| Compound | Case | Functional | Remark | Result |
|---|---|---|---|---|
| SiOCH, modeled as methylated amorphous SiO2 with 2.8 Si-CH3 and 1.4 OH per nm² | hydridodimethylaluminium adsorbed on a full inhibitor layer of (dimethylamino)trimethylsilane (bound by SiMe3(NMe2) + H* → SiC3H9* + C2H7N; 0.7 per nm²), 1.45 nm² cell, gas at 10 Pa | transition-state theory on r²SCAN+rVV10 | not checked against measurements; one patch of a glass that a learned potential made; the slab may have a lower form; with estimated vibrations | base-10 logarithm of the equilibrium fractional coverage of the intact adsorbate at 250 °C, without reactions -6.4 |
| bare Cu(100) | reaction MoCl5 → MoCl4* + Cl* at a full inhibitor layer of butanethiol (bound by BuSH → C4H9S* + ½ H2; 5.9 per nm²), less one molecule per cell,, 1.01 nm² cell | rev-vdW-DF2//r²SCAN+rVV10 | not checked against measurements; an inhibitor lifts off the surface, over an unknown barrier; includes a rearrangement of the surface; the inhibitors move aside, over an unknown barrier; the reference layer relaxed to a lower form; the top may be a constrained point on the way into the layer | apparent barrier (transition state vs. separated reactants) 0.28 eV; shift of the transition-state energy by the inhibitor, inhibited less uninhibited surface, each at its best site 3.23 eV |